Cu2MgSnTe4 (P-42m), (110) surface, ending in MgSnTe2 over Cu2Te2 and, on the other side, ending in Cu2Te2 over MgSnTe2
functional: r2SCAN+rVV10
mean surface energy: 0.51 J/m²
mean tensile surface stress averaged over directions: 0.5 N/m

orthorhombic Sc7AsS5 (Cmcm), (010) face, a half layer of Sc termination above 2 Sc and 2 S and, on the other side, a half layer of Sc termination above 2 Sc and As
functional: r²SCAN
mean surface energy: 1.34 J/m²
mean tensile surface stress averaged over directions: 0.1 N/m

Th3P4-type La3Se4, (110) face, a half layer of La termination above Se
functional: r2SCAN+rVV10
mean surface energy: 0.92 J/m²
mean tensile surface stress averaged over directions: 0.1 N/m

tetragonal Si3C (P-4m2), (101) face, SiC termination above Si and, on the other side, Si termination above Si and SiC
functional: r²SCAN
mean surface energy: 0.76 J/m²
mean tensile surface stress averaged over directions: 1.1 N/m

monoclinic tin selenide (SnSe5) (C2/m), (40-1) face, Se termination above Se, Se and Se and, on the other side, Se termination above Se, Sn and Se
functional: r2SCAN+rVV10
mean surface energy: 0.34 J/m²
filled surface states above valence top: 0.20 eV
mean tensile surface stress averaged over directions: -0.1 N/m

L12 MnZn3, (110) face, 2 Zn termination above MnZn and, on the other side, MnZn termination above 2 Zn
functional: r²SCAN
mean surface energy: 1.39 J/m²
mean tensile surface stress averaged over directions: 1.0 N/m

orthorhombic cobalt disilicide (CoSi2) (Cmce), (001) face, a half layer of Si termination above Si
functional: r²SCAN
mean surface energy: 2.34 J/m²
mean tensile surface stress averaged over directions: 0.6 N/m

NbNi4Rh (F-43m), (111) surface, ending in 3 Ni over Rh and, on the other side, ending in Nb over Ni
functional: r²SCAN
mean surface energy: 2.51 J/m²
mean tensile surface stress averaged over directions: 2.2 N/m

tetragonal magnesium arsenide (MgAs2) (I4122), (211) face, As termination above MgAs and, on the other side, Mg termination above As
functional: r²SCAN
mean surface energy: 0.67 J/m²
mean tensile surface stress averaged over directions: 0.2 N/m

cubic aluminum silicide (Al12Si) (Im-3), (110) face, Si termination above Al and, on the other side, Al termination above 2 Al
functional: r²SCAN
mean surface energy: 0.86 J/m²
mean tensile surface stress averaged over directions: 0.9 N/m

tetragonal ordered InAs0.5P0.5 (P-4m2), (100) face, InAs termination above InP and, on the other side, InP termination above InAs
functional: r2SCAN+rVV10
mean surface energy: 0.76 J/m²
mean tensile surface stress averaged over directions: 0.5 N/m

orthorhombic zinc scandium indium sulfide (ZnScInS4) (Imma), (001) face, a half layer of Zn termination above In2S4 and, on the other side, a half layer of Zn termination above Sc2S4
functional: r²SCAN
mean surface energy: 0.55 J/m²
filled surface states above valence top: 0.39 eV
mean tensile surface stress averaged over directions: 0.2 N/m

monoclinic strontium titanium oxide (SrTi2O5) (C2), (100) face, O termination above Sr and, on the other side, O termination above TiO
functional: r²SCAN
mean surface energy: 0.89 J/m²
mean tensile surface stress averaged over directions: 2.8 N/m

rhombohedral manganese iron silicide (Mn3FeSi4) (R3), (10-11) face, Fe termination above Si and, on the other side, MnSi termination above MnSi and Mn
functional: r²SCAN
mean surface energy: 1.90 J/m²
mean tensile surface stress averaged over directions: 1.6 N/m

tetragonal BaGe2P2 (P42mc), (001) face, a half layer of Ba termination above 2 Ge and, on the other side, a half layer of Ba termination above Ba and 2 Ge
functional: r²SCAN
mean surface energy: 0.86 J/m²
mean tensile surface stress averaged over directions: -0.2 N/m

orthorhombic strontium indium oxide (Sr7In3O2) (Cmmm), (001) face, Sr5O2 termination above Sr2In3 and, on the other side, Sr2In3 termination above Sr5O2
functional: r²SCAN
mean surface energy: 0.68 J/m²
mean tensile surface stress averaged over directions: 0.4 N/m